Formula, Space group, Case, Theory, Remark, Result
diamond cubic Si, Fd-3m, "substitutional yttrium dopant, q = -1, with off-site relaxation of the yttrium atom", HSE06 (partly with r²SCAN force constants) + T-matrix, "not checked against measurements; from a small supercell, whose images affect the defect strongly; rough, as an atom is too loosely held to be harmonic", resonant frequency of phonon–defect scattering 1.1 THz
a parallel bilayer of InSe in AbbA BccB stacking, -, "at +2% biaxial strain, sites lettered from the bottom, anions in capitals", HSE06 on r²SCAN+rVV10 geometries, not checked against measurements, "vacuum-aligned VBM (upper-side vacuum as zero, at 0.15 of the Γ-to-K path) -6.041 eV; fraction of the VBM state localized on layer 1 from the bottom 52 %; fraction of the VBM state localized on layer 2 from the bottom 48 %; CBM energy at the Γ point referenced to the top-surface vacuum level -4.546 eV; projected weight of the lowest-energy conduction band state on layer 1 from the bottom 47 %; projected weight of the lowest-energy conduction band state on layer 2 from the bottom 53 %"
OH-terminated amorphous InGaZnO4 (6.9 OH nm⁻²), -, "MoO2Cl2 adsorbed on a full inhibitor layer of butanethiol (bound by BuSH + OH* → C4H9S* + H2O; 5.2 per nm²), less one molecule per cell,, 1.16 nm² of surface per supercell", transition-state theory on r²SCAN+rVV10, not checked against measurements; one patch of a glass that a learned potential made; the slab has a lower form; with estimated vibrations, "Arrhenius activation energy for molecular desorption (400 °C) 0.57 eV; lg(A/s⁻¹) for desorption of the undissociated molecule, T = 400 °C 17.0; common logarithm of k_des in s⁻¹ for the molecularly adsorbed species leaving intact at 250 °C 11.5; common logarithm of k_des in s⁻¹ for the molecularly adsorbed species leaving intact at 400 °C 12.7"
reaction MoO(acac)2(OH)* → MoO2(acac)2* + H* on Mo(321), -, acac: acetylacetonate, harmonic transition-state theory on r²SCAN+rVV10//rev-vdW-DF2, the same calculation in rev-vdW-DF2 missed its lab check on barriers; a lower minimum than the products' lies just after the saddle, "log₁₀(k_−1/s⁻¹), reverse step, per site with θ = 1 for each reacting adsorbate, T = 300 °C 5.8"
"vacancy-compensated La-doped HfO2 (monoclinic, P21/c) with 6.25% La on cation sites and 1.56% vacancies on O sites", -, "coherent with the (001) plane of the polar phase at +2% biaxial strain, in its own most stable orientation, one SQS supercell (Hf30La2O63)", r²SCAN+rVV10, not checked against measurements, minimum pseudocubic lattice parameter 5.143 Å; intermediate edge length of the pseudocubic cell 5.144 Å; long-axis lattice parameter of the pseudocubic cell 5.369 Å
bilayer of WSSe (Se-W-S from the bottom) on WSSe (S-W-Se from the bottom) sliding from AbA BcB to AbA CaC stacking, -, "site order: bottom to top, uppercase = anion", optB86b-vdW, not checked against measurements, "lattice constant set equal to that of the freestanding monolayer 3.232 Å; change in the potential step ΔV = V(vacuum above) − V(vacuum below) 75.0 mV; magnitude of ΔP_2D/2 on switching (out-of-plane dipole per unit area) 0.332 pC/m; C11 (2D, monolayer) 138.3 N/m; C12 (2D, monolayer) 26.7 N/m"
V_O with added H near the a-HfO2/a-InGaZnO4 interface, -, 5.7 angstroms inside the HfO2 (amorphous) from interface 1, HISS, one site in one model; one charge is only metastable; the passivant doesn't stay bonded at the defect; includes a wider rearrangement of the stack; the same calculation in HSE06 missed its lab check, (+3/+2) charge transition level above the VBM of amorphous InGaZnO4 6.65 eV; (+3/+1) charge transition level above the VBM of amorphous InGaZnO4 4.18 eV
hydrogenated amorphous silicon carbide (SiC:H) with 42% H (modelled as Si40C44H60), -, "reaction Si-H + H2 → Si-H + H2 of one molecule with one Si-H bond, lowest found in a search over such bonds", r²SCAN+rVV10, "barely checked against measurements; the glass is a bond-switching model; probably about 0.2 eV too low, to judge by coupled cluster on molecules", ΔE‡ (relative to the separated gas molecule and glass) 2.26 eV